Calculated properties

| Crystal | Space group | Theory | Result |
|---|---|---|---|
| Ni5AlAs | P4/mmm | HSE06 hybrid DFT | DOS within ~0.2 eV of E_F 0.107 states/eV per atom |
| Ag2AlIn | R3m | HSEsol | DOS within ~0.2 eV of E_F 0.279 states/eV per atom; average Fermi velocity 13.07 10⁵ m/s |